Computed values

In-Zn-O in the amorphous phase (In:Zn at. ratio 5:1), O atom (bonded to 3 In and 1 Zn at 2.03 to 2.32 Å), non-defective cell, melt-quench realization 4 by r2SCAN (remark: such values missed their lab check; a learned potential made the glass) -> ¹⁷O quadrupole coupling constant (C_Q) 4.52 MHz, quadrupolar asymmetry 0.55